CCSD(T)//ωB97X-D3(BJ) predicts that the gas-phase dissociative electron attachment e⁻ + RhOI2 → RhOI + I⁻ (remark: not checked against measurements; some of this molecule's thresholds have a large triples correction) has a reaction threshold energy from thermochemistry at 0 K of -0.91 eV. LAK on r²SCAN geometries predicts that an O atom (bonded to 3 In; 2.93 Å from the defect) at an O vacancy holding two H (charge +2; as one H on metal and a hydroxyl; the missing O was bonded to 1 In, 1 Ga and 2 Zn; nearest metals Ga at 1.8 Å, In at 2.1 Å, Zn at 2.4 Å, Zn at 2.5 Å and In at 3.5 Å) in amorphous InGaZnO4 (cooled at 270 K/ps) (remark: such values missed their lab check; a learned potential made the glass) has an electric quadrupole coupling constant C_Q of the O-17 nucleus of 4.43 MHz. HSE06//r²SCAN+rVV10 predicts that a lone oxygen adatom on otherwise adsorbate-free β-Si3N4(0001) (remark: the same calculation in r2SCAN+rVV10 missed its lab check on barriers; the surface is metastable, as it has a lower form) has a surface migration energy by the hopping mechanism, easiest direction of 1.373 eV. rev-vdW-DF2 predicts that BuOH adsorbed on TiN(111), with a full layer of NH in the places of the next N (coverage 1.08 per nm², intact) (remark: not checked against measurements; an idealized termination) has an electronic adsorption energy ΔE_ads, exothermic negative of -0.54 eV. HSE06 ΔSCF on r²SCAN+rVV10 geometries gives a Cl atom (in Cl3Si; bonded to Si, and to Hf of the surface; one of 2 alike) of reacted SiCl4 (split into Cl3Si (on Hf and O) and Cl (on Hf)) on clean monoclinic HfO2(-111) slab (coverage 0.76 per nm²) (remark: its lab check passed, but had no case like this; other products may be lower) a binding energy Eb of the chlorine 2p3/2 level with respect to the vacuum level of the surface without adsorbates (calibrated to one measured line) of 205.80 eV. r2SCAN gives Hf0.5Zr0.5O2:Ce (12.5 cat%) in the monoclinic P21/c phase (stress-free, one quasi-random Hf14Zr14Ce4O64 cell) a pseudocubic short-axis length of 5.201 angstrom, an intermediate pseudocubic lattice parameter of 5.227 angstrom and a long-axis lattice parameter of the pseudocubic cell of 5.382 angstrom. r²SCAN+rVV10 predicts that the 180° domain wall on the (21-30) plane in wurtzite Ga0.935Sc0.065N (an IDB* with a kink every 2½ cells, whose step moves those kinks, one random arrangement of 216 sites) has a mean Ga bond length inside a domain of 1.947 angstrom, a mean Sc bond length inside a domain of 2.063 angstrom, a mean bond distance around Ga atoms at the domain wall of 1.942 angstrom and a mean bond distance around Sc atoms at the domain wall of 2.062 angstrom. RPBE ΔSCF on r²SCAN+rVV10 geometries gives a C atom (bonded to O and Mo; one of 5 alike) of intact adsorbed Mo(CO)6 on Mo(110), with half a layer of O in threefold hollows (2×1) (coverage 0.89 per nm²) (remark: not checked against measurements; at best metastable, as a reacted form is lower) a C 1s core-level shift (work function of the adsorbate-free surface added) with respect to C bound to O and Mo in gaseous molybdenum hexacarbonyl of -2.18 eV. transition-state theory on r²SCAN+rVV10 gives the reaction O-H* + O-MoF5* → (O)2MoF4* + HF (later ligand exchange; following O-H* + MoF6 → O-MoF5* + HF; the grafted Mo is bonded to one O of the surface) on hydroxylated α-Al2O3(0001), with 15.3 bridging OH per nm² (1.37 nm² cell) (remark: this method missed its lab check on barriers; a higher saddle may lie on the way; a lower path may exist) a lg(k/s⁻¹) at 100 °C of -5.9, a lg(k/s⁻¹) at 200 °C of -2.2, a lg(k/s⁻¹) at 300 °C of 0.2 and a lg(k/s⁻¹) at 400 °C of 1.9. HSE06 on r²SCAN geometries predicts that an O atom (bonded to 2 In and 2 Zn; 3.23 Å from the defect) at interstitial H (charge +1; as a hydroxyl; nearest metals In at 2.6 Å, In at 2.7 Å, Zn at 2.9 Å, In at 3.2 Å and In at 3.3 Å) in amorphous oxide with a metal composition of In:Ga:Zn = 4:2:3 (remark: such values missed their lab check; a learned potential made the glass) has an electric quadrupole coupling constant C_Q of the O-17 nucleus of -2.23 MHz. r²SCAN+rVV10 gives the etch step (*O)SiF3 + HF(g) + H2O(g) → *OH + H2O(g) + SiF4(g) (HF breaking the last Si-O back bond, with H2O as the proton's relay; once the site has reacted with 1 HF) on α-quartz SiO2(0001) with 9.7 F per nm² (1.44 nm² cell) a ZPE contribution to E_coads of both molecules before reaction of 0.16 eV and a zero-point energy correction to the reaction energy from separated reactants to separated products of 0.07 eV. HSE06 on r²SCAN+rVV10 geometries predicts that an unsupported 6-cation-layer ZrO2 (010) slab cleaved from the monoclinic P21/c phase (with 2 × (O added as a peroxide) on each face per 27 Å² cell) (remark: not checked against measurements; the k-mesh can miss a band edge) has a two-surface average ionization energy (IE) of 8.59 eV, an electron affinity χ (two-surface average) of 3.87 eV and a computed band gap (counting any surface states) of 4.72 eV. harmonic transition-state theory on rev-vdW-DF2 gives the reaction CH4* → CH3* + H* on Al-terminated θ-CuAl2(001) precovered with 8.2 CH3 per nm² (1.46 nm² cell) (remark: this method missed its lab check on clean surfaces' barriers; the surface itself rearranges) a log10(kf/s⁻¹) at 200 °C of -16.0, a log10(kf/s⁻¹) at 300 °C of -11.6, a log10(kf/s⁻¹) at 400 °C of -8.5 and a decadic logarithm of the reactive sticking coefficient at 300 °C in the absence of blocking by the layer of -23.1. transition-state theory with Eckart tunneling on ωB97M-V//ωB97X-D3(BJ) predicts that the vapor-phase abstraction reaction between CuCl and SiCl3 that yields a free Cu atom and SiCl4 (remark: not checked against measurements; in ωB97M-V at 300 °C it's limited by collisions, so only an upper bound; overstated, as the saddle lies below the reactants) has a log₁₀[k∞(100 °C)/(cm³ molec⁻¹ s⁻¹)] of -9.5, a log₁₀[k∞(200 °C)/(cm³ molec⁻¹ s⁻¹)] of -9.5, a log₁₀[k∞(300 °C)/(cm³ molec⁻¹ s⁻¹)] of -9.5 and a log₁₀[k∞(400 °C)/(cm³ molec⁻¹ s⁻¹)] of -9.7. G0W0 from r²SCAN + r²SCAN relaxation energies gives nickel at an interstitial site (Ni(i)) in tetragonal TiBaO3 (P4mm) (remark: the perfect host is probably unstable at 0 K; a lower state may be missing; less sure for a partly filled d or f shell; the host's gap is unsure; not converged with the cell's size; not checked against measurements) a (+3/+2) triple donor level above the valence band of 0.60 eV. ωB97M-V/C-PCM//B3LYP-D4 predicts that Si–O scission by HF(aq) in SiF3-OPO(OH)2 (PSG cluster model) (3 further explicit waters, etchant at 1 mol/L, an alternative to the lowest path found, associative path) (remark: this method missed its lab check; rough, as a constrained structure stands in for a saddle; a structure keeps a stray imaginary mode) has a Gibbs energy of activation at 25 °C taken as the largest increase from the reactants or any preceding minimum of 48.8 kJ/mol. ωB97M-V//r²SCAN+rVV10 gives HBr adsorbed on a bare AlN(10-10) slab (coverage 1.08 per nm², intact) (remark: not checked against measurements; at best metastable, as a reacted form is lower in r2SCAN+rVV10) an electronic adsorption energy ΔE_ads, exothermic negative of -0.73 eV. HISS + transition-state theory with a kT/h prefactor gives an O vacancy near the interface of orthorhombic Hf0.5Zr0.5O2(100) on amorphous SiO2 (5.0 Å into the amorphous SiO2 from interface 1, total charge 0, reaction: Si-Si + H2O → Si-OH + H-Si) (remark: one path at one site in one model; may include a change elsewhere in the stack; the start differs between HSE06 and r2SCAN; not checked against measurements) a common logarithm of the forward rate coefficient in s⁻¹, with zero-point correction, at 125 °C of -6.1 and a common logarithm of the forward rate coefficient in s⁻¹, with zero-point correction, at 400 °C of 1.9. rev-vdW-DF2 gives the dissociation step *Al(C2H5)Cl2 → *AlCl2 + *C2H5 on the (111) facet of Al3Sc terminated by both Al and Sc an Al-C bond length in the transition state (breaking bond) of 2.63 angstrom, a transition-state imaginary-mode wavenumber with immobile slab atoms, sign dropped of 139 cm-1, a net Bader charge of the adsorbate at the transition state of -1.30 e and a ΔE_ZPE‡ for the forward reaction of -0.02 eV. B2GP-PLYP-D3(BJ)//ωB97X-D3(BJ) predicts that O atom loss from gaseous SOCl to form SCl (remark: not checked against measurements) has a bond dissociation energy at 0 K of 4.70 eV. transition-state theory on RPBE with r²SCAN+rVV10's prefactor predicts that an isolated Ru adatom on a pseudomorphic Mo monolayer on W(110) (remark: not checked against measurements; the added element's arrangement is assumed) has a surface-diffusion hop rate per path, lowest-barrier direction, 25 °C of 4.2 s⁻¹, a surface-diffusion hop rate per path, lowest-barrier direction, 100 °C of 920 s⁻¹, a surface-diffusion hop rate per path, lowest-barrier direction, 250 °C of 430000 s⁻¹ and a surface-diffusion hop rate per path, lowest-barrier direction, 400 °C of 1.3e+07 s⁻¹. B3LYP-D4/C-PCM predicts that the third transition state in the aqueous cleavage of the Si-Si bond of SiF3-Si(SiH3)3 (a cluster model of silicon) by OH⁻ (3 further explicit waters, etchant at 1 mol/L, associative path; at this point: H transfer) has a length of the Si–Si bond to the leaving group of 4.742 angstrom and an unsigned wavenumber of the imaginary mode of 467 cm-1. optB88-vdW//rev-vdW-DF2 gives Al(N(CH3)2)3* + TiF4* → Al(N(CH3)2)3F* + TiF3* on the Al-terminated Al3Ti(110) surface (remark: this method puts whole depositions too far uphill) a reaction energy relative to isolated adsorbed species, without coadsorbate interactions of 0.75 eV. unimolecular rate theory on ωB97M-V//PBE0-D3(BJ) predicts that gaseous Al(CH3O)Cl2 (10 Pa in 100 Pa of N2) (remark: this method missed its lab check on main-group rates) has a log10(total rate constant/s⁻¹) for single-step unimolecular thermal decomposition at 100 °C of -12.9, a log10(total rate constant/s⁻¹) for single-step unimolecular thermal decomposition at 200 °C of -7.4, a log10(total rate constant/s⁻¹) for single-step unimolecular thermal decomposition at 300 °C of -3.8, a log10(total rate constant/s⁻¹) for single-step unimolecular thermal decomposition at 400 °C of -1.3 and a temperature at which the total single-step unimolecular decomposition rate constant reaches 0.01 s⁻¹ of 365 °C.